crystal  symmetry  case  method  remark  result
perovskite KZnF3  Pm-3m  electrons  HSE06 with spin–orbit coupling  -  Seebeck coefficient at 900 K and a carrier concentration of 1e+18 cm⁻³ -536 μV K⁻¹; Seebeck coefficient at 900 K and a carrier concentration of 1e+19 cm⁻³ -340 μV K⁻¹; Seebeck coefficient at 900 K and a carrier concentration of 1e+20 cm⁻³ -157 μV K⁻¹
AgLa₂P₂O  C2/m  hole-type charge carriers  r2SCAN with spin–orbit coupling  The undoped crystal's own electrons and holes change the coefficient by 10 μV/K or more up to 10¹⁹ per cm³ at 600 K and up to 10²⁰ at 900 K, and the second set's often at heavier doping and lower temperature too. Those values hang on the gap, and on giving electrons and holes the same relaxation time. r2SCAN usually makes a gap too narrow. HSE06 gives these bands a gap of 0.57 eV  Seebeck coefficient at 900 K and a carrier concentration of 1e+18 cm⁻³ 33 μV K⁻¹; Seebeck coefficient at 900 K and a carrier concentration of 1e+19 cm⁻³ 117 μV K⁻¹; Seebeck coefficient at 900 K and a carrier concentration of 1e+20 cm⁻³ 208 μV K⁻¹; Seebeck coefficient at 900 K and a carrier concentration of 1e+21 cm⁻³ 69 μV K⁻¹